Calculated properties

[r²SCAN] YFePt4 (P-6m2): average DOS within approximately ±0.4 eV of the Fermi level = 0.786 states/eV per atom, near-EF spin polarization = -21.22 %, maximum site-projected spin moment = 3.213 μ_B
[PBE+D4] Si3C (P-4m2): average DOS within approximately ±0.4 eV of the Fermi level = 0.117 states/eV per atom
[vdW-DF2] NiO (Fm-3m), neutral O vacancy, 32-atom cell (remark: doubtful): average DOS within approximately ±0.4 eV of the Fermi level = 1.056 states/eV per atom
[GGA-PBE] B27 titanium monosilicide, neutral B_i defect, supercell size: 32 atoms: average DOS within approximately ±0.4 eV of the Fermi level = 0.422 states/eV per atom
[r²SCAN] PdNiZn2 (Pmmm): average DOS within approximately ±0.4 eV of the Fermi level = 0.304 states/eV per atom
[PW91] SiSn (R3m), neutral Vac_Sn defect (next to 1 Si and 3 Sn), supercell size: 32 atoms: average DOS within approximately ±0.4 eV of the Fermi level = 0.253 states/eV per atom
[LDA] orthorhombic nickel monosilicide (Pnma): average DOS within approximately ±0.4 eV of the Fermi level = 0.291 states/eV per atom
[PBE+D3(BJ)] TaWS2Se2 (P3m1), Sb_S defect (next to 3 Ta), 1 out of 8: average DOS within approximately ±0.4 eV of the Fermi level = 0.359 states/eV per atom
[r²SCAN] NiCu2Al4 (R3m): average DOS within approximately ±0.4 eV of the Fermi level = 0.417 states/eV per atom
[GGA-PBE] beta-diniobium nitride, neutral Vac_Nb defect, supercell size: 27 atoms: average DOS within approximately ±0.4 eV of the Fermi level = 0.419 states/eV per atom
[r²SCAN] In4GaTe5 (R-3m), Br_Te defect (site 2 of 3), 20% Br doping: average DOS within approximately ±0.4 eV of the Fermi level = 0.316 states/eV per atom
[GGA-PBEsol] HfNbC2 (R-3m), neutral Nb vacancy, 28-atom cell: average DOS within approximately ±0.4 eV of the Fermi level = 0.264 states/eV per atom